First-principles data

Within DFT-r2SCAN, Mo3Cr (Fm-3m, No. 225) is found to have an unscreened Drude ħω_p of 5.52 eV, a lowest-energy plasmon of 11.05 eV, an opaque-surface solar absorptance α_sol of 35 %, a daylight transmittance of a 10 nm film of 12 % and a mean imaginary part of the interband dielectric function from 800 to 2500 nm of 57.
Ca3Cu2Al9 (Immm, No. 71) was studied in DFT-r2SCAN, where its unscreened Drude ħω_p equals 4.40 eV, its minimum unscreened ħω_p over polarizations equals 3.66 eV, its lowest-energy plasmon equals 13.85 eV, its −ε1/ε2 at 633 nm equals 0.16, its opaque-surface solar absorptance α_sol equals 37 % and its daylight transmittance of a 10 nm film equals 19 %.
Sc4NiPt2Zn (R-3m, No. 166) was studied in DFT-r2SCAN, where its unscreened Drude ħω_p equals 4.93 eV, its minimum unscreened ħω_p over polarizations equals 4.74 eV, its lowest-energy plasmon equals 13.01 eV, its −ε1/ε2 at 633 nm equals 0.32, its opaque-surface solar absorptance α_sol equals 41 % and its daylight transmittance of a 10 nm film equals 52 %.
Sc5Ru4Au (P4/mmm, No. 123) was studied in DFT-r2SCAN, where its unscreened Drude ħω_p equals 5.29 eV, its minimum unscreened ħω_p over polarizations equals 4.93 eV, its lowest-energy plasmon equals 11.41 eV, its opaque-surface solar absorptance α_sol equals 41 %, its daylight transmittance of a 10 nm film equals 32 % and its hyperbolic spectral bandwidth Δ(ħω) equals 0.00 eV.